Simulation summary

Q: What does transition-state theory on rev-vdW-DF2//r2SCAN+rVV10 give for MoO2Cl2 adsorbed on a full inhibitor layer of CF3C2H4SH (bound by CF3C2H4SH + NH2* → C3H4SF3* + NH3; 3.4 per nm²) on NH₂/NH-terminated amorphous Si₃N₄ (4.3 NH₂/nm², 4.3 NH/nm²) (1.16 nm² cell, gas at 10 Pa) (remark: not checked against measurements; one patch of a glass that a learned potential made; the slab has a lower form; with estimated vibrations)?
A: The log10 θeq of the intact molecule at 400 °C, neglecting reactions is -10.3.

Task: estimate the transition-state theory on optB88-vdW//r2SCAN+rVV10 result for iodoethane adsorbed on bare W(110) (1.13 nm² cell, gas at 10 Pa) (remark: not checked against measurements).
Answer: log10 θeq of the intact molecule at 250 °C, neglecting reactions -0.5